scalar-relativistic LDA gives the isolated neutral Rb–I diatomic system (lowest electronic state found, head-on collision, vs. center-of-mass energy) (remark: not checked against measurements) a minimum approach distance at an energy of 1 eV of 2.209 angstrom, a minimum approach distance at an energy of 3 eV of 2.110 angstrom, a minimum approach distance at an energy of 10 eV of 1.892 angstrom, a minimum approach distance at an energy of 30 eV of 1.593 angstrom, a minimum approach distance at an energy of 100 eV of 1.251 angstrom and a minimum approach distance at an energy of 300 eV of 0.955 angstrom.

scalar-relativistic MP2 predicts that the isolated neutral C–Re diatomic system (lowest electronic state found, head-on collision, vs. center-of-mass energy) (remark: not checked against measurements) has a minimum approach distance at an energy of 300 eV of 0.640 angstrom, a minimum approach distance at an energy of 1000 eV of 0.4403 angstrom and a minimum approach distance at an energy of 3000 eV of 0.2932 angstrom.

scalar-relativistic CCSD(T) gives an isolated pair of neutral Ar and La atoms (lowest electronic state found, head-on collision, by centre-of-mass energy) (remark: not checked against measurements; less sure, as one determinant describes the pair poorly) a minimum approach distance at an energy of 3 eV of 2.191 angstrom.

scalar-relativistic PBE0 predicts that an isolated pair of neutral Be and Pt atoms (lowest electronic state found, head-on collision, by centre-of-mass energy) (remark: not checked against measurements) has a minimum approach distance at an energy of 300 eV of 0.588 angstrom, a minimum approach distance at an energy of 1000 eV of 0.3937 angstrom and a minimum approach distance at an energy of 3000 eV of 0.2522 angstrom.

scalar-relativistic MP2 predicts that the isolated neutral Fe–Cd diatomic system (lowest electronic state found, head-on collision, vs. center-of-mass energy) (remark: not checked against measurements) has a minimum approach distance at an energy of 3000 eV of 0.4333 angstrom.

scalar-relativistic PBE0 predicts that the isolated neutral Li–Ba diatomic system (lowest electronic state found, head-on collision, vs. center-of-mass energy) (remark: not checked against measurements) has a minimum approach distance at an energy of 1 eV of 2.314 angstrom, a minimum approach distance at an energy of 3 eV of 1.839 angstrom, a minimum approach distance at an energy of 10 eV of 1.456 angstrom, a minimum approach distance at an energy of 30 eV of 1.133 angstrom, a minimum approach distance at an energy of 100 eV of 0.797 angstrom and a minimum approach distance at an energy of 300 eV of 0.558 angstrom.

scalar-relativistic ωB97M-V predicts that the isolated neutral Cl–As diatomic system (lowest electronic state found, head-on collision, vs. center-of-mass energy) (remark: not checked against measurements) has a minimum approach distance at an energy of 1000 eV of 0.517 angstrom and a minimum approach distance at an energy of 3000 eV of 0.3423 angstrom.

scalar-relativistic MP2 gives the isolated neutral Ti–Lu diatomic system (lowest electronic state found, head-on collision, vs. center-of-mass energy) (remark: not checked against measurements; far from CCSD(T), as second order isn't enough) a minimum approach distance at an energy of 3 eV of 1.711 angstrom, a minimum approach distance at an energy of 10 eV of 1.510 angstrom and a minimum approach distance at an energy of 30 eV of 1.296 angstrom.

scalar-relativistic ωB97M-V predicts that the isolated neutral F–Ar diatomic system (lowest electronic state found, head-on collision, vs. center-of-mass energy) (remark: not checked against measurements) has a minimum approach distance at an energy of 1000 eV of 0.3593 angstrom and a minimum approach distance at an energy of 3000 eV of 0.2202 angstrom.

scalar-relativistic LDA gives the isolated neutral Ga–Pb diatomic system (lowest electronic state found, head-on collision, vs. center-of-mass energy) (remark: not checked against measurements; lacks spin-orbit coupling, which matters here) a minimum approach distance at an energy of 1 eV of 1.932 angstrom, a minimum approach distance at an energy of 3 eV of 1.831 angstrom, a minimum approach distance at an energy of 10 eV of 1.641 angstrom, a minimum approach distance at an energy of 30 eV of 1.418 angstrom and a minimum approach distance at an energy of 100 eV of 1.158 angstrom.

scalar-relativistic r2SCAN predicts that the isolated neutral Pt–Bi diatomic system (lowest electronic state found, head-on collision, vs. center-of-mass energy) (remark: not checked against measurements) has a minimum approach distance at an energy of 300 eV of 1.063 angstrom, a minimum approach distance at an energy of 1000 eV of 0.807 angstrom and a minimum approach distance at an energy of 3000 eV of 0.605 angstrom.

scalar-relativistic ωB97M-V gives the isolated neutral Ga–Sb diatomic system (lowest electronic state found, head-on collision, vs. center-of-mass energy) (remark: not checked against measurements) a minimum approach distance at an energy of 1 eV of 1.978 angstrom, a minimum approach distance at an energy of 3 eV of 1.842 angstrom, a minimum approach distance at an energy of 10 eV of 1.624 angstrom, a minimum approach distance at an energy of 30 eV of 1.384 angstrom, a minimum approach distance at an energy of 100 eV of 1.114 angstrom and a minimum approach distance at an energy of 300 eV of 0.887 angstrom.

scalar-relativistic ωB97M-V predicts that an isolated pair of neutral Ge and Re atoms (lowest electronic state found, head-on collision, by centre-of-mass energy) (remark: not checked against measurements; lacks spin-orbit coupling, which matters here) has a minimum approach distance at an energy of 1 eV of 1.851 angstrom, a minimum approach distance at an energy of 3 eV of 1.770 angstrom, a minimum approach distance at an energy of 10 eV of 1.612 angstrom, a minimum approach distance at an energy of 30 eV of 1.398 angstrom and a minimum approach distance at an energy of 100 eV of 1.129 angstrom.

scalar-relativistic PBE0 gives the isolated neutral Cl–Ag diatomic system (lowest electronic state found, head-on collision, vs. center-of-mass energy) (remark: not checked against measurements) a minimum approach distance at an energy of 1 eV of 1.732 angstrom, a minimum approach distance at an energy of 3 eV of 1.658 angstrom, a minimum approach distance at an energy of 10 eV of 1.499 angstrom, a minimum approach distance at an energy of 30 eV of 1.286 angstrom, a minimum approach distance at an energy of 100 eV of 1.021 angstrom and a minimum approach distance at an energy of 300 eV of 0.799 angstrom.

scalar-relativistic PBE0 gives the isolated neutral Ar–Hg diatomic system (lowest electronic state found, head-on collision, vs. center-of-mass energy) (remark: not checked against measurements) a minimum approach distance at an energy of 1000 eV of 0.625 angstrom and a minimum approach distance at an energy of 3000 eV of 0.4379 angstrom.

scalar-relativistic CCSD(T) gives the isolated neutral V–La diatomic system (lowest electronic state found, head-on collision, vs. center-of-mass energy) (remark: not checked against measurements; less sure, as one determinant describes the pair poorly) a minimum approach distance at an energy of 1 eV of 1.842 angstrom and a minimum approach distance at an energy of 3 eV of 1.744 angstrom.